crystal; symmetry; case; method; remark; γ_surf [J/m2]
ternary skutterudite Rh₂Ge₃Se₃(314̄2) slab; -; -; r2SCAN+rVV10; -; 1.25
NiTe3; C2/m; (100) surface, no spin; r2SCAN+rVV10; -; 0.30
CsNaMoO₄(111) slab; F4̄3m, No. 216; -; r2SCAN+rVV10; perhaps lowered by a distortion; 0.26
Ca₅Au₂Pb₄(310) slab; Pbam, No. 55; -; DFT-r2SCAN; perhaps lowered by a distortion; 0.70
Sr₅Au₂O₇(112̄) slab; C2/m, No. 12; -; DFT-r2SCAN; -; 0.38
YAgBr₄(311) slab; Cmmm, No. 65; -; DFT-r2SCAN; perhaps lowered by a distortion; 0.18
LiHfRh₄Ga₂(001) slab; P4/mmm, No. 123; -; DFT-r2SCAN; -; 1.83
MgSnSb2; I-42d; (102) surface; r2SCAN+rVV10; -; 0.62
ordered Ba₂.₅Sr₀.₅MgSi₂O₈(010) slab; P2, No. 3; -; DFT-r2SCAN; -; 0.94
HfTaRu2; Fm-3m; (110) surface; DFT-r2SCAN; -; 2.08
NdNiAl(213̄0) slab; P6̄2m, No. 189; without spin polarization; DFT-r2SCAN; -; 1.33
Al₂TiO₅ (aluminium titanate); Cc, No. 9; (101̄) surface plane; DFT-r2SCAN; may be polar; 1.70
SnSiO₃(101̄) slab; P2₁/c, No. 14; -; DFT-r2SCAN; -; 0.50
MgNbO₃(011̄2) slab; R3c, No. 161; -; DFT-r2SCAN; -; 1.30
Li7Ag32InF40; P-4; (001) surface; DFT-r2SCAN; -; 0.46
ordered CsIn₀.₅Al₀.₅F₃(111) slab; Fm3̄m, No. 225; -; r2SCAN+rVV10; -; 0.27
YI₂(101̄3) slab; P3̄m1, No. 164; -; r2SCAN+rVV10; -; 0.29
HgZn₂GaAsSe₃(010) slab; Pmm2, No. 25; -; r2SCAN+rVV10; -; 0.44
AcO; P3m1; (10-12) surface; r2SCAN+rVV10; perhaps lowered by a distortion; 0.82
MgFe₂O₄ (magnesium ferrite); P2/c, No. 13; (111̄) surface plane; DFT-r2SCAN; may be polar; 1.63
Na₂MgSiTe₄(301) slab; I4̄, No. 82; -; r2SCAN+rVV10; perhaps lowered by a distortion; 0.38
Y₂NiN(010) slab; Cmcm, No. 63; without spin polarization; DFT-r2SCAN; -; 1.00
Ba2TaO4; I4/mmm; (100) surface; DFT-r2SCAN; -; 1.02
PdIn₁₄Ge₆S₂₈(001) slab; P1̄, No. 2; -; DFT-r2SCAN; -; 0.22
ErPd₃Ge₂(113̄) slab; C2/m, No. 12; -; DFT-r2SCAN; -; 1.18
Ta₂C (tantalum hemicarbide); Cmce, No. 64; (110) surface plane; DFT-r2SCAN; -; 3.15
ZrZn₄(111) slab; Fm3̄m, No. 225; -; DFT-r2SCAN; -; 1.60
PaPt5Si; P4/mmm; (112) surface; DFT-r2SCAN; -; 1.38
ordered BeGe₀.₅Si₀.₅N₂(102) slab; I4̄, No. 82; -; DFT-r2SCAN; may be polar; 2.66
RbCu₃O₄(001) slab; P4/mmm, No. 123; -; r2SCAN+U+rVV10; -; 0.37
Ta6Co8Be15; Fm-3m; (331) surface, no spin; DFT-r2SCAN; -; 3.04
Ga₄Sn₃Ta₃S₂₀(011̄) slab; P1, No. 1; -; DFT-r2SCAN; perhaps lowered by a distortion; 0.10